DFT results

## CH3CHNCH3 adsorbed on Al-terminated Ni2Al3(10-11)
optB88-vdW//rev-vdW-DF2 results
remark: the same calculation in rev-vdW-DF2 missed its lab check on binding energies
harmonic Gibbs free energy of adsorption at 10 Pa and 200 °C: -0.99 eV
harmonic Gibbs free energy of adsorption at 10 Pa and 300 °C: -0.70 eV
harmonic Gibbs free energy of adsorption at 10 Pa and 400 °C: -0.42 eV

## wurtzite aluminum nitride, (Mg<sub>Al</sub>–Ca<sub>Al</sub>) defect complex, charge 0, spin 1, about Cs symmetry, nucleus: Ca with 4 N at 2.18 to 2.25 Å, part of the defect, 2.22 Å from the atom with the most spin
HSE06 results
remark: the ground state is unsure; the isotropic part lacks core polarization
⁴³Ca principal hyperfine constant A<sub>1</sub> (smallest in magnitude): -16.1 MHz
middle principal ⁴³Ca hyperfine interaction constant by absolute value: -22.5 MHz
largest-magnitude principal value of the ⁴³Ca hyperfine tensor: -29.8 MHz

## a-In–Ga–Zn–O with cation ratio In:Ga:Zn = 1:3:2, O atom (bonded to 1 In and 2 Ga; 2.78 Å from the defect) at an O vacancy (charge 0; the missing O was bonded to 2 In and 1 Ga; nearest metals In at 1.3 Å, In at 1.8 Å, Ga at 2.9 Å, Zn at 3.3 Å and Zn at 3.5 Å)
LAK on r2SCAN geometries results
remark: such values missed their lab check; a learned potential made the glass
C_Q (e²qQ/h) of ¹⁷O: 5.35 MHz

## m-zirconium dioxide, (F<sub>i</sub>–Cl<sub>O</sub>) defect complex, charge-state-specific ground-state geometry
HSE06 results
remark: not checked against measurements
Fermi level above E<sub>V</sub> at which the stable charge state changes between +2 and 0, for a hydrostatic volume change of -1.5%: 1.421 eV
Fermi level above E<sub>V</sub> at which the stable charge state changes between +2 and 0, for a hydrostatic volume change of +1.5%: 1.577 eV
CTL (+2/0) referenced to the valence band edge, -2% in-plane biaxial strain on (001): 1.701 eV
CTL (+2/0) referenced to the valence band edge, +2% in-plane biaxial strain on (001): 1.436 eV
thermodynamic transition level ε(+2/0) relative to the valence band maximum, uniaxial stress along [100] giving -1% strain: 1.468 eV
thermodynamic transition level ε(+2/0) relative to the valence band maximum, uniaxial stress along [100] giving +1% strain: 1.527 eV